Calculated properties

At the PBEsol level, orthorhombic AsCa<sub>4</sub>NTe (Cmcm) (remark: doubtful) shows a static permittivity of 28.0. At the PBEsol level, monoclinic calcium metavanadate (C2/m) (+1% [001] uniaxial strain) shows a static permittivity of 10.9. Measurements on unstrained CaV2O6 (C2/m) find a static permittivity of 10.2 (ceramic, microwave frequency).